Simulation summary

DFT (PBEsol) run on GaAl₂BP₄ in Amm2 (remark: without LO-TO splitting) finished: highest phonon wavenumber at q = 0 (without LO–TO splitting) = 600 cm⁻¹
HSE03+SOC run on Ta₄RhCu in Cmmm finished: cell volume per atom = 16.5 Å^3/atom